{"formula": "SnPb3", "sg": "Pm-3m, No. 221", "xc": "WC", "remark": "doubtful: it includes the strain energy of another functional's geometry", "mixing enthalpy (reference states: Pb and Sn, both in space group Fm-3m) [meV per atom]": 9.991}